ZnMn2O4 in I41/amd was studied in r2SCAN, where its largest atomic magnetic moment equals 3.24 Bohr magnetons, its net magnetization equals 0.00 T and its E(lowest non-FM order) − E(FM) equals -68 meV per magnetic atom.

Within r2SCAN, Fe3Ir in Fm-3m is found to have a largest atomic magnetic moment of 3.08 Bohr magnetons, a net magnetization of 2.20 T, an absolute DOS spin polarization at E<sub>F</sub> of 18 % and an E(lowest non-FM order) − E(FM) of 177 meV per magnetic atom.

Ag<sub>3</sub>Sc<sub>5</sub> in P4/mmm was studied in r2SCAN (remark: the magnetic order is undecided), where its largest atomic magnetic moment equals 0.44 Bohr magnetons, its net magnetization equals 0.00 T, its absolute DOS spin polarization at E<sub>F</sub> equals 0.00 % and its E(lowest non-FM order) − E(FM) equals -3 meV per magnetic atom.

Within r2SCAN, TbVO3 in Pnma (remark: 4f moments left out; the magnetic order is undecided) is found to have a largest atomic magnetic moment of 1.47 Bohr magnetons, a net magnetization of 0.00 T and an E(lowest non-FM order) − E(FM) of -0.8 meV per magnetic atom. As measured, it has an ordered moment of 7.6 μB (for Tb, 1.5 K).

CrAl<sub>3</sub>O<sub>6</sub> in R3 was studied in r2SCAN, where its largest atomic magnetic moment equals 2.40 Bohr magnetons, its net magnetization equals 0.00 T and its E(lowest non-FM order) − E(FM) equals -2 meV per magnetic atom.

Within r2SCAN, GaFeMn<sub>4</sub> in C2/m is found to have a largest atomic magnetic moment of 3.42 Bohr magnetons, a net magnetization of 0.00 T, an absolute DOS spin polarization at E<sub>F</sub> of 0.00 % and an E(lowest non-FM order) − E(FM) of -171 meV per magnetic atom.

CoHfSi in Pnma was studied in r2SCAN, where its largest atomic magnetic moment equals 0.80 Bohr magnetons, its net magnetization equals 0.22 T, its absolute DOS spin polarization at E<sub>F</sub> equals 16 % and its E(lowest non-FM order) − E(FM) equals 17 meV per magnetic atom.

tetragonal HoNi2Si3 in I4/mmm was studied in r2SCAN (remark: 4f moments left out; the magnetic order is undecided), where its largest atomic magnetic moment equals 0.37 Bohr magnetons, its net magnetization equals 0.00 T, its absolute DOS spin polarization at E<sub>F</sub> equals 0.00 % and its E(lowest non-FM order) − E(FM) equals -1 meV per magnetic atom.